Within rev-vdW-DF2, *CH2CO + *O → *CHCO + *OH on Ru(10-15) (remark: this method missed its lab check; a lower path, on which other bonds change too, may exist) is found to have an activation barrier from reactants adsorbed at infinite separation of 1.71 eV. Within optB88-vdW//rev-vdW-DF2, the reaction of adsorbed TiCl4 with adsorbed H to form adsorbed TiCl3 and adsorbed HCl on the Al-terminated (110) facet of Al3Ti (remark: the same calculation in rev-vdW-DF2 missed its lab check) is found to have an activation barrier from reactants adsorbed at infinite separation of 1.92 eV. Within RPBE//rev-vdW-DF2, the formation of Hacac* and Mo(acac)* from Mo(acac)2* and H* on Mo(110) (Hacac: acetylacetone (enol), acac: acetylacetonate) (remark: a lower path, on which other bonds change too, may exist; only an estimate, as no saddle converged) is found to have an activation barrier from reactants adsorbed at infinite separation of 2.62 eV. Within rev-vdW-DF2, the TaCl5 + SiI3 → TaCl4 + SiClI3 reaction with all species adsorbed on Si-terminated TaSi2(10-12) (remark: this method missed its lab check; further bonds break past the saddle; the top lies below the separated reactants or products) is found to have an activation barrier from reactants adsorbed at infinite separation of 0.98 eV. Within optB88-vdW//rev-vdW-DF2, the reaction of adsorbed MoCl4 with adsorbed H to give adsorbed MoCl3 and HCl on the Si-terminated hexagonal MoSi2(10-11) surface (remark: the same calculation in rev-vdW-DF2 missed its lab check; the surface itself rearranges; the saddle is only one stage's, and another may be higher; DFT didn't follow the whole path) is found to have an activation barrier from reactants adsorbed at infinite separation of 1.20 eV. *CHCH(CH)O + *O → *CHCH(C)O + *OH on Ir(211) was studied in rev-vdW-DF2 (remark: this method missed its lab check), where its activation barrier from reactants adsorbed at infinite separation equals 1.65 eV. the elementary step Al(CH3)3Cl(ads) + Cu(ads) → Al(CH3)2Cl(ads) + Cu(CH3)(ads) on θ-CuAl2(001) with Al termination was studied in optB88-vdW//rev-vdW-DF2 (remark: the same calculation in rev-vdW-DF2 missed its lab check; the surface itself rearranges; the saddle is only one stage's, and another may be higher; DFT didn't follow the whole path), where its activation barrier from reactants adsorbed at infinite separation equals 0.37 eV. the step in which surface-bound Al(N(CH3)2)3 and CoCl2 react to leave Al(N(CH3)2)3Cl and CoCl bound to the (110) face of CoAl terminated by aluminum and cobalt was studied in rev-vdW-DF2 (remark: this method missed its lab check; the barrier may be far too high, as the path may not begin at the reactant's lowest pose), where its activation barrier from reactants adsorbed at infinite separation equals 1.33 eV. Within rev-vdW-DF2, the reaction Cu(hfac)2* + O* → Cu(CF3C(O)CC(CF3)O)(hfac)* + OH* on Cu(111) (hfac: hexafluoroacetylacetonate) (remark: this method missed its lab check) is found to have an activation barrier from reactants adsorbed at infinite separation of 0.78 eV. Within optB88-vdW//rev-vdW-DF2, the reaction Ni(tmeda)Cl2* + AlI2* → Ni(tmeda)Cl* + AlClI2* on Al/Ni-terminated NiAl(110) (tmeda: tetramethylethylenediamine) (remark: the same calculation in rev-vdW-DF2 missed its lab check; further bonds break past the saddle; the top lies below the separated reactants or products) is found to have an activation barrier from reactants adsorbed at infinite separation of -0.03 eV. the reaction N(CH3)2* + NH3* → HN(CH3)2* + NH2* on Mo/N-terminated β-Mo2N(001) was studied in optB88-vdW//rev-vdW-DF2 (remark: the same calculation in rev-vdW-DF2 missed its lab check; the program warned about an electronic state), where its activation barrier from reactants adsorbed at infinite separation equals 0.16 eV. Within optB88-vdW//rev-vdW-DF2, the reaction Rh(chd)* + O* → Rh* + cyclo[CH(O)CHCH2CH2CHCH]* on Rh(211) (chd: 1,3-cyclohexadiene) (remark: the same calculation in rev-vdW-DF2 missed its lab check; the barrier may be too low, as DFT didn't follow the whole path) is found to have an activation barrier from reactants adsorbed at infinite separation of 2.55 eV. NH2* + O* → NH* + OH* on CoSi(100) (Co/Si termination) was studied in r2SCAN+rVV10//rev-vdW-DF2 (remark: the same calculation in rev-vdW-DF2 missed its lab check; the energy of spin polarization is rev-vdW-DF2's; the slab's lower magnetic state isn't used), where its activation barrier from reactants adsorbed at infinite separation equals 1.13 eV. *CH3NC + *O → *CH2NC + *OH on Co(0001) was studied in r2SCAN+rVV10//rev-vdW-DF2 (remark: the same calculation in rev-vdW-DF2 missed its lab check), where its activation barrier from reactants adsorbed at infinite separation equals 1.10 eV. the reaction Ir(Me-amd)(CO)2* + H* → Ir(CO)2* + HMe-amd* on Al/Ir-terminated IrAl(110) (HMe-amd: N,N'-dimethylacetamidine, Me-amd: N,N'-dimethylacetamidinate) was studied in rev-vdW-DF2 (remark: this method missed its lab check; the saddle is only one stage's, and another may be higher; DFT didn't follow the whole path), where its activation barrier from reactants adsorbed at infinite separation equals 1.05 eV. the elementary step AlH(CH3)2* + TiBr4* → AlH(CH3)2Br* + TiBr3* on the Al-terminated (110) surface of γ-TiAl was studied in optB88-vdW//rev-vdW-DF2 (remark: the same calculation in rev-vdW-DF2 missed its lab check; the barrier may be too low, as DFT didn't follow the whole path), where its activation barrier from reactants adsorbed at infinite separation equals 1.23 eV.